formula, case, functional, remark, result
"substitutional indium (In_Hf) near the interface in an amorphous HfO2-on-In3GaZn2O8 stack, both layers amorphous", "distance to interface 2 = 5.6 Å, in a-HfO2, O coordination number 6", TASK, one site in one model; a metastable level in HSE06; involves a charge at which the stack's own anions bond to each other; the same calculation in HSE06 missed its lab check, transition level above valence band of amorphous In3GaZn2O8 (+1/0) 0.42 eV
interstitial oxygen near the interface between amorphous Al2O3 and the underlying amorphous In3GaZn2O8, "2.7 Å into the amorphous In3GaZn2O8 from interface 1, bonded to 1 In + 1 O + 1 Zn at charge +1, bonded to 2 Ga + 1 In at charge -2", HSE, one site in one model; the glass itself may hold the carrier; the defect moves or rebonds away from this site; not converged with the cell's size; this method missed its lab check, transition level above valence band of amorphous In3GaZn2O8 (0/-2) 1.64 eV; transition level below conduction band of amorphous In3GaZn2O8 (0/-2) 0.62 eV; transition level above valence band of amorphous Al2O3 (0/-2) 1.48 eV; transition level below conduction band of amorphous Al2O3 (0/-2) 3.96 eV